Computed values

| Formula | Space group | System | Theory | Remark | Result |
|---|---|---|---|---|---|
| bare Mo(110) | - | one impact of a neutral 25 eV Kr atom, incident along the normal, on a line that passes 0.87 Å from Mo at the top and 0.84 Å from Mo 2.1 Å below the top, slab at 0 K, depths below the host's highest atom, negative above it | r2SCAN molecular dynamics | one trajectory, not a mean | projectile KE after 1.3 fs 25.04 eV; projectile KE after 9.8 fs 25.03 eV; projectile KE after 18.4 fs 24.88 eV; projectile KE after 27 fs 23.95 eV; projectile KE after 36.1 fs 17.49 eV; projectile KE after 43 fs 7.90 eV |
| layered hexagonal (held flat) AlN with Sr on 12.5% of the cation sites and Zr on 12.5% of the cation sites | - | stress-free, one quasi-random Al36Sr6Zr6N48 cell | DFT (PBEsol) | not checked against measurements | unit-cell dimension a 3.524 angstrom; c-axis lattice constant 4.294 angstrom |
| clean InAs(001)-β2(2×4) | - | reaction H2(g) → H* + H* (dissociative adsorption) at the two atoms of one dimer (bare As and bare As), the dimer is a top one, 2.96 nm² cell | RPBE//r2SCAN+rVV10 | not checked against measurements | adsorption energy before reaction (negative if bound) 0.06 eV; overall reaction energy, from the separated reactants to the product 0.89 eV |
| HfO2 | Pca21 | C on O's site next to Mg on Hf's site, charge +1, at a 3-fold site of O, C1 symmetry, local vibrational mode: the highest of 2 | HSE06 at r2SCAN's lattice | its lab check passed, but had no case like this | mode frequency (harmonic) 1133 1/cm |
| diamond cubic Si | - | complex of a substitutional Au dopant and an interstitial vanadium atom, spin-polarized, total moment 1 μB at charge state +1 and 2 μB at charge state 0 | HISS | may be a broken-symmetry spin state; this method missed its lab check | (+/0) charge transition level above the VBM 0.43 eV; (+/0) charge transition level below the CBM 1.00 eV |
| wurtzite AlN | #186 | complex of a substitutional Be impurity at the Al site and a substitutional Ge impurity at the Al site (Be_{Al}–Ge_{Al}), charge +1, spin 1/2, about C1 symmetry, nucleus: Be with 3 N at 1.70 to 1.77 Å, part of the defect, 2.56 Å from the atom with the most spin | PBEsol on HSE06 geometries | - | A_iso(⁹Be) -0.52 MHz; axial hyperfine constant (A∥ − a_iso)/2 of the ⁹Be nucleus -0.43 MHz; ⁹Be quadrupole coupling constant 1.84 MHz; Voronoi spin population of the atom 0.008 electrons |
| anatase TiO₂:Gd,F (1 Gd replacing Ti, 1 F replacing O, 16-formula-unit cell) | - | most stable of the configurations tested, unstressed | r2SCAN+rVV10 | this method missed its lab check; the rutile cell can't hold a distortion that may lower it; these methods wrongly put other TiO2 phases below rutile | ΔE vs. rutile -8.3 meV per formula unit |
| Mo at the coincidence-site interface formed by Ru(0001) and wurtzite-type AlN(0001̄) with N termination | - | substituting at the Ru site of greatest compression, areal density one solute per 0.76 nm², 4:3 cell matching, rotation angle 30°, AlN in-plane strains of 0.5% and 0.5% | DFT (r2SCAN) | not checked against measurements; an idealized interface, with no sites tried inside the AlN | energy change on moving the solute from a substitutional site in bulk Ru to the segregation site -0.21 eV |